rhombohedral CuKCl2 (No. 166), +2% biaxial strain in the (0001) plane; LDA; calculated VBM–CBM gap 3.11 eV
rhombohedral HfIn2ZnO6 (No. 146), on the lattice of ZnIn2GeO6; r2SCAN (remark: without LO-TO splitting); highest phonon wavenumber at q = 0 (without LO–TO splitting) 738 cm^-1
orthorhombic Al2InN3 (No. 44); PBEsol; lowest q = 0 optical phonon frequency ν_opt (minus sign if imaginary) 162.0 cm^-1; Tr(κL)/3 at room temperature 80.19 W/mK; lattice thermal conductivity (κxx + κyy + κzz)/3 at room temperature with one isotope per element 80.57 W/mK
rhombohedral AlB4P5 (No. 160); PBEsol+D4; density of states within about 0.2 eV of the Fermi energy 0.132 states/eV per atom
tetragonal PtV3GeSi3 (No. 99); HSE06; density of states within about 0.2 eV of the Fermi energy 0.481 states/eV per atom
cubic SiF4 (silicon tetrafluoride) (No. 217), at 6 GPa; HSE06+D3; average volume per atom 12.0 Å3/atom
trigonal Pt2VS5Se (No. 156); LDA; calculated VBM–CBM gap 0.00 eV
Ta2WSi6 (C222); PBEsol; B0 208 GPa
rhombohedral Al3ScInN5 (No. 160), +1.2% uniaxial strain along [0001]; r²SCAN+D3(BJ)+SOC; elastic strain energy 1.867 meV atom⁻¹; axial stress under uniaxial loading (tensile positive) 4.137 GPa
orthorhombic LaAlO3 (lanthanum aluminate) (No. 74); r²SCAN+D3(BJ)-ATM; static dielectric constant 26.1 [lab value: LaAlO3 (phase not stated): static permittivity = 25]
monoclinic Y3LaO8 (No. 8); MACE-MPA-0 (machine-learned potential); shear modulus (VRH average) 50.75 GPa; polycrystalline Young's modulus (Hill) 132.4 GPa; largest normal-mode wavenumber at the simulation cell's Brillouin-zone center 770.2 cm^-1; ΔH_mix relative to LaO2 (Amm2) and YO2 (Amm2) 1.073 meV atom⁻¹; Poisson's ratio νH in the Hill approximation 0.305; vL (polycrystal) 5.820 km/s
rhombohedral GaNi2Ca (No. 166); PBEsol; density of states within about 0.2 eV of the Fermi energy 0.628 states/eV per atom; mean Fermi speed 4.446 10⁵ m/s; shear modulus (VRH average) 33.46 GPa; polycrystalline Young's modulus (Hill) 87.39 GPa; single-crystal elastic constant C11 185.1 GPa; single-crystal elastic constant C12 82.64 GPa
YInSbAsO8 (I-4m2); LDA; orientationally averaged electronic relative permittivity εr,∞ 4.145; static refractive index n(0) averaged over directions 2.036; birefringence Δn (ne − no) 0.149
trigonal TiSi2C3 (No. 156), at 10 GPa; PET-OMAD-S (machine-learned potential); average volume per atom 10.7 Å3/atom
trigonal PtNaRbC2 (No. 156); PBEsol; single-crystal elastic constant C33 375.3 GPa; single-crystal elastic constant C44 3.86 GPa; Poisson's ratio νH in the Hill approximation 0.331
rhombohedral Si4GeSn3 (No. 160), -2% biaxial strain in the (0001) plane; r2SCAN; average volume per atom 24.8 Å3/atom